Crystal & Case & Method & Remark & E$_{segr}$ vs the same defect in bulk CuAl$_2$ (<0 = bound) [eV] \\
\hline
diffusion of the pair of substitutional Mn and a vacancy on Al sites along the (211) twin boundary in θ-CuAl2 & - & PBEsol & not checked against measurements & -0.67 \\
diffusion of the Al vacancy along the coincidence interface of Al-terminated θ-CuAl2(001) with Ta-terminated WC-type TaN(0001) & matched at 3:15 surface cells, rotated by 15°, TaN strained by 0.1% and -3.7% & r2SCAN & this method missed its lab check; an idealized interface & -0.96 \\